[PBE0-D3(BJ) on r²SCAN+rVV10 geometries] amorphous ZnSnO₃ network, reaction Zn-O + HF → Zn-F + H-O of one molecule with one Zn-O bond, reaction at one typical 2.09 Å bond, where the attacked Zn has 5 O ligands and the departing O binds 2 Sn and 1 Zn at 97° and 122° to that bond (remark: a learned potential made the glass; the molecule falls apart with no barrier; the attacked bond doesn't fully break): calculated HOMO–LUMO gap of the product cell at Γ = 2.77 eV
[r²SCAN+rVV10] amorphous Zr₂Al₂O₇ network, reaction Zr-O + HCl → Zr-Cl + H-O of one molecule with one Zr-O bond, reacting bond 2.17 Å long, chosen for low transition-state and product energies, attacked atom Zr bonded to 7 O, leaving atom O bonded to 1 Al and 2 Zr, angles 99° and 138° to the bond (remark: a learned potential made the glass): calculated HOMO–LUMO gap at Γ of the initial molecule-free cell = 3.92 eV
[PBE0-D3(BJ) on r²SCAN+rVV10 geometries] amorphous TiSi₂O₆ network, reaction Si-O + H2O → Si-OH + H-O of one molecule with one Si-O bond, for one 1.66 Å Si–O bond chosen for a low-energy transition state, attacked Si bonded to 4 O, leaving O bonded to 1 Si and 1 Ti with a bond angle of 142° (remark: a learned potential made the glass): calculated HOMO–LUMO gap at Γ of the initial molecule-free cell = 5.79 eV, calculated E_g (supercell, Γ, pre-reaction complex) = 5.77 eV, calculated E_g (Γ point, TS) = 5.63 eV, calculated HOMO–LUMO gap of the product cell at Γ = 5.84 eV
[r²SCAN+rVV10] amorphous GeSe network, reaction Ge-Ge + H2S → Ge-SH + H-Ge of one molecule with one Ge-Ge bond, for cleavage of one 2.59 Å bond chosen for its low TS energy, with attack on Ge bound to 3 Se and 1 Ge, the leaving-group Ge joined to 2 Se and 2 Ge at 95°, 100° and 168° to the cleaved bond (remark: a learned potential made the glass; a higher saddle may lie on the way): calculated E_g (Γ point, TS) = 0.86 eV